Calculated properties

At the LAK level, Sr4SnGeO8 (Cmmm) (remark: doubtful: it includes the strain energy of another functional's geometry) shows an E_f of -2.71 eV atom⁻¹. According to BLYP, cotunnite-type cadmium(II) fluoride (+3% biaxial strain in the (010) plane, other dimensions held) has an electron band mass of 0.35 m0. In the lab, unstrained CdF2 (Fm-3m) shows an electron mass of 0.4 m_e. According to vdW-DF2, ordered TiP0.5Sb0.5 (P6_3/mmc) has a calculated bandgap of 0.00 eV. At the SevenNet-l3i5 (machine-learned potential) level, ordered GeS0.2Te0.8 (R-3m) shows an elastic stiffness c11 of 47.72 GPa, an elastic stiffness c12 of 68.42 GPa, an elastic stiffness c13 of 34.57 GPa, an elastic stiffness c33 of 65.52 GPa and an elastic stiffness c44 of -24.13 GPa. At the SOGGA level, SrAg2Hg6 (Immm) (on the lattice of SrMg2Hg6) shows an electronic density of states near the Fermi level (within about 0.2 eV) of 0.381 states/eV per atom. At the LDA level, antifluorite dimagnesium germanide (remark: doubtful: the gap is so narrow that the bands may be crossed or inverted) shows a calculated direct band gap of 1.160 eV. When Mg2Ge (Fm-3m) is measured, the smallest direct gap is 1.64 eV. At the PET-OMAD-S (machine-learned potential) level, Bi3 Li4 Sb1 Sr4 (I4mm) (-0.75% uniaxial strain along [100]) shows a volume per atom of 28.0 Å³ per atom. At the r2SCAN+D3(BJ) level, C8H10N2 (P21/c) (at 6 GPa) shows a maximum first-shell bond length around carbon of 1.153 angstrom and a dilatation ΔV/V of -19.68 %.